Computed values

According to sX-LDA, monoclinic Au2 Hg1 S1 Se2 Si1 Te1 (space group Cm) (remark: doubtful: it includes the strain energy of another functional's geometry) has an energy relative to the composition-weighted average of Au2HgSiSSe3 and Au2HgSiSTe3 in their Cm forms of 8.445 meV per atom.